Compound	System	Theory	Remark	Result
Hf(N(CH3)2)(NH) adsorbed on Hf/N-terminated HfN(100)	-	RPBE//rev-vdW-DF2	the same calculation in rev-vdW-DF2 missed its lab check; the program warned about an electronic state	formation energy ΔE$_f$ with respect to solid hafnium and gaseous CH$_4$, NH$_3$ and H$_2$ 1.20 eV
gas-phase ligand exchange Ru(Me-amd)2(CO)2 + Al(CH3)3 → Ru(Me-amd)(CH3)(CO)2 + Al(Me-amd)(CH3)2	Me-amd: N,N'-dimethylacetamidinate	ωB97X-D3(BJ)	-	r(Ru–N) of the reacting bond in the first reactant 2.09 Å; Mayer bond order of the reacting Ru-N bond in the first reactant 1.02; q$_{Hirshfeld}$(Ru) in the first reactant 0.42 e; separation between the Al and C atoms of the second reactant's reacting bond 1.96 Å; Mayer's bond order for the reacting aluminum-carbon bond in the second-listed reactant 1.05; Al Hirshfeld charge (reactant 2) 0.59 e
amorphous TiO2 with 4.1 OH per nm²	reaction O-H* + Ru(tmm)(CO)3 → O-Ru(CO)3(tmm·H)* (Ru(tmm)(CO)3 = tricarbonyl(trimethylenemethane)ruthenium) at a full inhibitor layer of trimethoxy(propyl)silane (bound by Si(nPr)(OMe)3 + H* → SiC5H13O2* + CH4O; 2.0 per nm²), less one molecule per cell,, 1.46 nm² cell, gas at 10 Pa	transition-state theory on optB88-vdW//r2SCAN+rVV10	not checked against measurements; one patch of a glass that a learned potential made; with estimated vibrations	k$_B$ T² d ln k/dT for the reaction from the adsorbed state at 250 °C 1.20 eV; common logarithm of the forward reaction rate coefficient (per second, from the adsorbed state) at 250 °C 0.9; log10 of the backward rate constant (s⁻¹) at 250 °C 1.8; log10 of the forward rate per site in s⁻¹ at 250 °C, ignoring the reverse reaction -3.6
Cu$_2$O(100) model of the Cu native oxide, with 5.6 bridging OH sites per nm²	MoOCl4 adsorbed, in-plane cell area 1.43 nm²	rev-vdW-DF2//r2SCAN+rVV10	not checked against measurements; an electron probably moves on adsorption	molecular adsorption energy (negative if bound) -2.07 eV
single missing O atom in a stack of amorphous HfO$_2$ between two TiN(001) electrodes with 5.2 further O atoms per nm²	interface 2, a-HfO$_2$ side, 4.2 Å from the electrode's surface plane, site bonded to 4 Hf, 8.6×10¹³ /cm²	r²SCAN	one site in one model; the defect moves or rebonds away from this site; includes another atom's leaving its site; HSE06 and r2SCAN ended in different structures	Bader electron transfer from the defect to the electrode 0.64; nearest Hf-Hf distance spanning the vacancy 3.27 Å
one N2 molecule on free-standing monolayer 1H-MoS2 with one Mo vacancy	transition-state structure for through-plane transport	HSE06-D3(BJ) on r2SCAN+rVV10 geometries	the gas bonds to the opening on its way, and may stay there	calculated electronic bandgap at the Gamma point (periodic sheet, 80 atoms) 1.00 eV
charge-compensated Yb-doped tetragonal HfO$_2$ (P42/nmc) with Yb on 6.25% of cation sites and vacancies on 1.56% of O sites	relaxed lattice parameters and positions (zero stress), one Hf$_{30}$Yb$_2$O$_{63}$ SQS, no configurational averaging	r²SCAN	the same calculation in r2SCAN+rVV10 missed its lab check; the tetragonal cell is distorted, and is tetragonal only on average; functionals disagree widely	orientationally averaged static dielectric constant, clamped cell 38.0; lowest eigenvalue of the clamped static dielectric tensor 20.2; intermediate principal low-frequency dielectric constant at constant strain, ionic plus electronic 38.8; greatest principal value of the static relative permittivity tensor at zero strain change 55.1
the gas-phase reaction GeH3Et → GeH3 + Et	-	PBE0-D3(BJ)	-	reaction enthalpy for bond cleavage at 298 K 300.5 kJ/mol; ΔS$_{rxn}$ at 298 K and 1 bar 174 J/(mol K)
amorphous InGaZnO4 of low density (4.75 g/cm³)	O atom (bonded to 2 In and 1 Ga; 3.82 Å from the defect) at interstitial H (charge +1; as a hydroxyl; nearest metals Zn at 2.4 Å, In at 2.5 Å, Zn at 2.8 Å, Zn at 2.9 Å and Ga at 3.2 Å)	HSE06 on r2SCAN geometries	such values missed their lab check; a learned potential made the glass; includes a lasting rearrangement of the glass	¹⁷O quadrupole coupling constant (C_Q) 5.74 MHz
dissociation of Si$_3$Cl$_8$ into SiCl$_3$SiCl$_2$SiCl$_2$ and Cl in the gas phase	parent molecule: octachlorotrisilane	ωB97M-V//ωB97X-D3(BJ)	not checked against measurements	bond strength (BDE, 0 K) 4.60 eV
rearranged form of bare β-Ga2O3(010), after adsorbing 15.3 HCl per nm²	removal of one surface atom as H2O(g), 1.37 nm² cell	RPBE//r2SCAN+rVV10	not checked against measurements; a rebuilt layer, which a real surface needn't reach; an upper bound	lowest removal energy found among the sites, with any ligands supplied by the surface 0.08 eV
SiH3(NMe2) adsorbed on Si(100)-(2×1), with one F on each dimer atom	coverage 0.85 per nm², reacted: split into SiC2H8NF (with F from the surface, unbound) and H (on Si), 1 Si-H bond opened	RPBE-D3//r2SCAN+rVV10	not checked against measurements; other products may be lower	reactive chemisorption energy, gas-phase reference (negative = exothermic) -1.01 eV